DFT results

Compound, Symmetry, experiment, Theory, Remark, Formation energy per atom [eV atom⁻¹]
orthorhombic tridymite (O2Si), "C2221, No. 20", "O2Si (phase not stated): formation enthalpy -911 kJ/mol (298 K, crystalline)", PBE+D3, -, -2.75
tetragonal AlIn2N4Y, "I-4m2, No. 119", -, DFT (LDA), doubtful: it includes the strain energy of another functional's geometry, -0.78